Simulation summary

compound	symmetry	case	functional	remark	result
an isolated pair of neutral Al and Hf atoms	-	lowest electronic state found, relative to the separate atoms	scalar-relativistic PBE0	not checked against measurements	interatomic potential at 0.6 Å 732.8 eV; interatomic potential at 0.7 Å 427.2 eV; interatomic potential at 0.8 Å 267.0 eV
c-BAs	-	interstitial silicon atom (Siᵢ)	r²SCAN	-	silicon Bader net charge at a total defect charge of +2 1.17 e; silicon Bader net charge at a total defect charge of 0 1.35 e; silicon Bader net charge at a total defect charge of -1 2.00 e
isolated Co atom on suspended defect-free graphene, strained 4% biaxially in tension	-	where it lands	r²SCAN+rVV10	-	Bader charge of Co 0.66 e; closest Co–C distance 2.09 angstrom
a-InGaZnO₄	-	O atom (neighbours Ga at 1.82 Å (which has 4 O), Zn at 1.91 Å (4 O), Zn at 2.01 Å (4 O); 3.04 Å from the defect) at an O vacancy holding one H (charge +1; as H on metal; the missing O was bonded to 1 Ga and 3 Zn; nearest metals Zn at 1.8 Å, Zn at 1.9 Å, Zn at 2.6 Å, Ga at 3.0 Å and In at 3.4 Å)	r²SCAN ΔSCF	not checked against measurements; a learned potential made the glass; without the cell's charged background, about 0.2 eV higher per unit of positive charge	E_B(O 1s) − ⟨E_B(O 1s, defect-free film)⟩ -0.41 eV
ion-pair production in the gas phase (e + SiCl(OH)₃ → Si(OH)₃⁺ + Cl⁻ + e)	-	-	CCSD(T)//ωB97X-D3(BJ)	not checked against measurements	thermodynamic energy threshold E_thr at 0 K 8.27 eV
TiSi₂(001) (Strukturbericht C54, clean surface)	-	C atom (bonded to 3 H and In; one of 2 alike) of intact adsorbed InMe3, coverage 0.64 per nm²	r²SCAN on r²SCAN+rVV10 geometries	the thin slab distorts; the surface is metastable, as it has a lower form; at best metastable, as a reacted form is lower	Bader effective charge of carbon in the ground state -0.38 e; net Bader charge of the core-ionized carbon atom, core-hole charge included -1.21 e; number of electrons gained by the adsorbate on core-hole formation from Bader analysis, which overestimates the charge transfer 0.49
reaction Ti(N(CH3)2)2(NH2)(Cp)* → Ti(N(CH3)2)2(Cp)* + NH2* on N/Ti-terminated TiN(100)	-	-	harmonic transition-state theory on r²SCAN+rVV10//rev-vdW-DF2	the same calculation in rev-vdW-DF2 missed its lab check on barriers	log10 k_f(200 °C) in s⁻¹ 3.2; log10 k_f(300 °C) in s⁻¹ 4.8; log10 k_f(400 °C) in s⁻¹ 6.0; log10 of the reverse rate coefficient in s⁻¹ per surface site at 300 °C, for unit coverages of the reacting species 4.4
O vacancy with added 2 H near the interface of Al2O3 on Si(001)	-	0.2 Å into the amorphous Al2O3 from interface 1, the upper (001) face of Si against Al2O3	HSE06	one site in one model; not checked against measurements	energy released on binding 2 free H atoms at constant charge 0 4.83 eV; binding energy (positive if bound) relative to 2 free H atoms (Fermi level at mid-gap of Si) 4.83 eV; binding energy (positive if bound) relative to 2 free H atoms (Fermi level at the CBM of Si) 4.83 eV
non-defect O atom near the interface of a-InGaZnO₄ with an a-HfO₂ overlayer	-	1.4 Å into the amorphous InGaZnO4 from interface 1, total charge +1, reaction: O-H → H on another O, sought towards the channel's middle	HSE06	one path at one site in one model; not checked against measurements	E_a,fwd 0.46 eV
In-Ga-Zn oxide (amorphous, 1:3:6 metal atomic ratio)	-	O atom (bonded to 2 Ga; 3.86 Å from the defect) at an O vacancy holding one H (charge -1; as H on metal; the missing O was bonded to 2 Ga and 1 Zn; nearest metals Ga at 1.8 Å, Zn at 2.0 Å, Ga at 2.4 Å, Zn at 2.5 Å and Zn at 3.1 Å)	LAK on r²SCAN geometries	such values missed their lab check; a learned potential made the glass; it may ionize in a larger cell; metals trap two of the electrons, and in HSE06 such forms are almost never as stable as charge +1; the sign means little, as η is near 1	C_Q(¹⁷O) -4.78 MHz
reaction RuCp(CO)2* → RuCp(CO)* + CO* on Ru(10-15)	-	-	RPBE//rev-vdW-DF2	-	activation energy (E_a) relative to the adsorbed reactant state 0.13 eV
bare Cu(111)	-	tricarbonyl(trimethylenemethane)ruthenium adsorbed on a full inhibitor layer of 1,3-dimethylimidazol-2-ylidene (bound by IMe → C5H7N2* + ½ H2; 3.4 per nm²), 1.48 nm² cell	rev-vdW-DF2//r²SCAN+rVV10	not checked against measurements	molecular ΔE_ads (negative for binding) -0.37 eV
the reaction CHOH* → CH* + OH* on Al/Co-terminated CoAl(110)	-	-	optB88-vdW//rev-vdW-DF2	the same calculation in rev-vdW-DF2 missed its lab check	activation energy (E_a) relative to the adsorbed reactant state 0.01 eV
Ti	P63/mmc	slip by 1/3[-1-123] on (11-22)	LDA on r²SCAN geometries	not checked against measurements	γ_us (normal and lateral relaxation) 803 mJ/m²
hexagonal Ni₂P	-	-	rev-vdW-DF2	-	highest phonon wavenumber, LO-TO splitting not included 450 1/cm; ZPE 0.040 eV/atom; vibrational contribution to the molar entropy at 298 K, per mole of formula units 86.3 J/(mol K)
4H-SiC	-	nitrogen–oxygen complex (N_{C}–Oᵢ), in its lowest form at each charge	DD-r²SCAN	its two charges lie on unlike sites or axes; not checked against measurements	trap level E_t − E_v (+1/−1) 1.95 eV; d(E_T − E_V)/dp, +1/-1 level 1 meV/GPa; rate of change with pressure of E_C − E_T for the (+1/-1) level 2 meV/GPa
one H atom captured in an O vacancy in a-InGaZnO_x (In:Ga:Zn = 1:4:1)	-	mean over 3 sites with 1 In + 1 Ga + 1 Zn around the site, Fermi level at the conduction band minimum, against ½O2 and ½H2	HSE06	a learned potential made the glass; not checked against measurements; some of its traps are shallow in r2SCAN, and may ionise in a larger cell	E^f (q = -1) 4.18 eV
free pair of neutral cadmium and osmium atoms	-	lowest electronic state found, spin-unrestricted	scalar-relativistic r²SCAN	-	excess of α over β electrons at an interatomic distance of 0.4 Å 4; excess of α over β electrons at an interatomic distance of 0.45 Å 2; excess of α over β electrons at an interatomic distance of 0.7 Å 0.00; excess of α over β electrons at an interatomic distance of 0.8 Å 2; excess of α over β electrons at an interatomic distance of 0.9 Å 2; excess of α over β electrons at an interatomic distance of 1 Å 2
a-Si₃N₄ surface bearing 4.3 NH₂ groups and 4.3 NH groups per nm²	-	reaction N-H* + MoO2Br2 → N-MoO2Br* + HBr, 1.16 nm² cell, gas at 10 Pa	transition-state theory on optB88-vdW//r²SCAN+rVV10	r2SCAN+rVV10 missed its lab check on sticking probabilities; its edge-sharing tetrahedra may be unusually reactive; one patch of a glass that a learned potential made; the slab has a lower form; with estimated vibrations	log10[k(250 °C)/s⁻¹] for the adsorbed precursor state reacting 7.9
SnTa₃S₆	P6₃/mcm	r2SCAN structure	HSE06	-	areal ballistic conductance for transport normal to the (0001) plane 0.0515 ×10¹⁵ S/m²; areal ballistic conductance for transport normal to the (101̄0) plane 0.247 ×10¹⁵ S/m²; areal ballistic conductance for transport normal to the (112̄0) plane 0.249 ×10¹⁵ S/m²; areal ballistic conductance for transport normal to the (101̄1) plane 0.234 ×10¹⁵ S/m²
polar orthorhombic (Pca21) Hf0.5Zr0.5O2 with Y on 6.25% of the cation sites and Ta on 6.25% of the cation sites	-	stress-free, one quasi-random Hf14Zr14Y2Ta2O64 cell	LDA	not checked against measurements	arithmetic mean of the Voigt and Reuss bulk moduli 228 GPa; shear modulus (Voigt–Reuss–Hill average) 112 GPa
gas-phase ligand-exchange reaction Ga(CH₃)₃ + AlH(CH₃)₂ → GaH(CH₃)₂ + Al(CH₃)₃	-	-	r²SCAN-D4//ωB97X-D3(BJ)	not checked against measurements	ΔH of reaction at 298 K -13.3 kJ/mol
Al-doped Σ5 (001) twist grain boundary in fcc Rh	-	substituting on the most compressed Rh site, one solute atom per 0.72 nm²	r²SCAN	this method missed its lab check	segregation energy relative to a substitutional site in bulk Rh (negative = favorable segregation) -0.02 eV
α-cristobalite SiO₂(101) terminated by 4.9 non-geminal single silanol groups per nm²	-	reaction O-Zr(C5H5)(NMe2)2* + H2O + H2O → O-Zr(C5H5)(NMe2)(OH)* + HNMe2 + H2O (co-reactant's ligand exchange; following O-H* + ZrCp(NMe2)3 → O-Zr(C5H5)(NMe2)2* + HNMe2; the grafted Zr is bonded to one O of the surface), 1.63 nm² cell	transition-state theory on ωB97M-V//r²SCAN+rVV10	r2SCAN+rVV10 missed its lab check on barriers; a higher saddle may lie on the way; the products lie above the transition state	log10 of the rate coefficient in s⁻¹ for crossing the barrier out of the adsorbed state at 100 °C 5.9; log10 of the rate coefficient in s⁻¹ for crossing the barrier out of the adsorbed state at 200 °C 7.4; log10 of the rate coefficient in s⁻¹ for crossing the barrier out of the adsorbed state at 300 °C 8.4; log10 of the rate coefficient in s⁻¹ for crossing the barrier out of the adsorbed state at 400 °C 9.1